First-principles data

The (100) surface of NbCu2 (space group I4/mmm) (8.1 Å film) was studied in PBEsol, where its electron work function equals 4.4 eV.

Within r2SCAN, a Zr₅Ru(110) slab (space group P4/mmm) (9.2 Å thick layer) is found to have an electron work function of 3.9 eV.

Within MS0, a (0001) film of TaAlSi (thickness ~11 Å, Ga replacing the outermost Al atoms) is found to have an electron work function of 3.9 eV.

Within r2SCAN, the (100) surface of Ti2Zn5Si (space group Pbam) (8.2 Å film) is found to have an electron work function of 3.5 eV.